First-principles data

HSE06 hybrid DFT predicts that C₁₁H₅N₃O₄ [P1̄] has a calculated band gap of 2.4 eV.
HSE06 hybrid DFT predicts that V₂RbCsCl₈ [R3̄] has a calculated band gap of 3.6 eV.
HSE06 hybrid DFT gives huntite-type lanthanum scandium borate a calculated band gap of 5.9 eV.
HSE06 hybrid DFT gives C₈H₈N₂O₂ [P1̄] a calculated band gap of 3.9 eV.